We ran HSE03 on triclinic Sn2GeTe4 (P-1) and found that its average DOS within approximately ±0.4 eV of the Fermi level is 0.345 states/eV per atom. We ran optB88-vdW on cubic InAuMg (F-43m) (remark: doubtful) and found that its average DOS within approximately ±0.4 eV of the Fermi level is 0.435 states/eV per atom. We ran DFT-PBEsol on monoclinic Al18PdAg11Ca12 (Cm) and found that its average DOS within approximately ±0.4 eV of the Fermi level is 0.485 states/eV per atom. We ran DFT (LDA) on trigonal VW3S5Se3 (P3m1) and found that its average DOS within approximately ±0.4 eV of the Fermi level is 0.218 states/eV per atom, its degree of spin polarisation around EF is -4.71 % and its largest on-site spin moment is 0.530 μ_B. We ran hybrid DFT (HSE06) on a neutral Ru interstitial in LaRuSn (C2/m) (36-atom cell) and found that its average DOS within approximately ±0.4 eV of the Fermi level is 0.413 states/eV per atom. When neutral Nb_i in tetragonal NbTiBa2O6 (P4/mmm) (30-site supercell) is calculated with DFT-PBEsol, the average DOS within approximately ±0.4 eV of the Fermi level is 0.304 states/eV per atom. We ran DFT (r2SCAN) on monoclinic Zr3Hf4CN6 (Cm) and found that its average DOS within approximately ±0.4 eV of the Fermi level is 0.294 states/eV per atom. When neutral Te_Pd in kotulskite (palladium monotelluride) (P63/mmc) (32-site supercell) is calculated with DFT-PBEsol, the average DOS within approximately ±0.4 eV of the Fermi level is 0.505 states/eV per atom. We ran hybrid DFT (HSE06) on IrCu2Al4 (Cmmm) and found that its average DOS within approximately ±0.4 eV of the Fermi level is 0.177 states/eV per atom. When neutral Va_Ga in monoclinic Ga2Cu4LaCa2 (C2/m) (27-site supercell) is calculated with DFT (r2SCAN), the average DOS within approximately ±0.4 eV of the Fermi level is 0.567 states/eV per atom. When Cd_In (site 1 of 2) in tetragonal In3CuPd12 (P4/mmm) (substituted fraction x = 1/6) is calculated with r2SCAN+D3(BJ)-ATM+SOC, the average DOS within approximately ±0.4 eV of the Fermi level is 0.766 states/eV per atom. We ran r2SCAN+rVV10 on Sn substituting for Hf in HfTe3 (P21/m) (12.5% Sn) (remark: doubtful) and found that its average DOS within approximately ±0.4 eV of the Fermi level is 0.375 states/eV per atom. We ran hybrid DFT (HSE06) on neutral Ru_Ta in tetragonal Rh2RuTa (P4/mmm) (32-site supercell) and found that its average DOS within approximately ±0.4 eV of the Fermi level is 0.485 states/eV per atom. We ran HISS on Ag_Ta in orthorhombic Pd2Ta (Immm) (substituted fraction x = 1/9) and found that its average DOS within approximately ±0.4 eV of the Fermi level is 0.409 states/eV per atom. We ran DFT-PBEsol on CaRhGa3 (I4mm) and found that its average DOS within approximately ±0.4 eV of the Fermi level is 0.474 states/eV per atom. We ran r2SCAN+D4 on trigonal Al2La3Mg (P-3m1) and found that its average DOS within approximately ±0.4 eV of the Fermi level is 0.679 states/eV per atom. When neutral Va_Mo in tetragonal CuMoTi6 (I4/mmm) (32-site supercell) is calculated with DFT (LDA), the average DOS within approximately ±0.4 eV of the Fermi level is 1.368 states/eV per atom. We ran DFT (r2SCAN) on In_Zn (6-fold site) in hexagonal Zn2Sc (P63/mmc) (substituted fraction x = 1/24) and found that its average DOS within approximately ±0.4 eV of the Fermi level is 0.747 states/eV per atom. When trigonal SnAg7Au3 (P3m1) is calculated with optB88-vdW, the average DOS within approximately ±0.4 eV of the Fermi level is 0.290 states/eV per atom. When In substituting for Sn in Ga5AlSn (P4/mmm) (1 in 4) is calculated with DFT-PBEsol, the average DOS within approximately ±0.4 eV of the Fermi level is 0.396 states/eV per atom. When Cr substituting for Ti in TiAlN (I-4m2) (1 in 10) is calculated with HISS (remark: doubtful: the cell isn't fully relaxed), the average DOS within approximately ±0.4 eV of the Fermi level is 0.084 states/eV per atom, the degree of spin polarisation around EF is -42.80 %, the net spin magnetization integrated over the cell is 1.976 μ_B and the largest on-site spin moment is 2.981 μ_B. When neutral Va_Ti (site 2 of 4) in orthorhombic Ti7ZrN8 (Cmmm) (32-site supercell) is calculated with DFT (r2SCAN), the average DOS within approximately ±0.4 eV of the Fermi level is 0.371 states/eV per atom. When In_Pd in hexagonal Pd2Co3 (P63/mmc) (6.25% In substitution) is calculated with DFT-PBEsol, the average DOS within approximately ±0.4 eV of the Fermi level is 0.981 states/eV per atom, the degree of spin polarisation around EF is -64.03 %, the net spin magnetization integrated over the cell is 46.71 μ_B and the largest on-site spin moment is 1.916 μ_B. When Co2NiCu3 (P3m1) is calculated with DFT (r2SCAN), the average DOS within approximately ±0.4 eV of the Fermi level is 0.688 states/eV per atom, the degree of spin polarisation around EF is -48.62 % and the largest on-site spin moment is 1.898 μ_B.